Calculated properties

At the B2GP-PLYP-D3(BJ)//ωB97X-D3(BJ) level, the gas-phase EI fragmentation SiHFI + e⁻ → [SiFI]⁺ + H + 2e⁻ (remark: not checked against measurements) shows a minimum energy thermochemically required for the reaction at 0 K of 11.27 eV.
According to HSE06, a stack of monoclinic HfO2(001) between Ti3AlC(001) electrodes (heterointerface 2) (remark: one small model of the interface; run without spin; this method failed its lab check) has an electron Schottky barrier height at the metal/oxide interface of 0.86 eV.
According to LAK on r²SCAN geometries, a Zn atom (bonded to 5 O; 3.67 Å from the defect) at an O vacancy holding one H (charge +1; as H on metal; the missing O was bonded to 1 In, 1 Ga and 2 Zn; nearest metals Zn at 1.9 Å, Zn at 2.0 Å, Ga at 2.9 Å, Ga at 3.0 Å and In at 3.7 Å) in In-Ga-Zn oxide (amorphous, 4:2:3 metal atomic ratio) (remark: such values missed their lab check; a learned potential made the glass; includes a lasting rearrangement of the glass) has a ⁶⁷Zn NMR quadrupolar coupling parameter C_Q of -6.3 MHz.
According to ωB97M-V//ωB97X-D3(BJ), the gas-phase dissociation GeH2(NMe2)2⁺ → GeH2(NMe2) + NMe2⁺ (remark: not checked against measurements; a ground state's spin is unsure; the ion is taken intact, though it has a lower isomer) has a D(0 K) of 4.36 eV.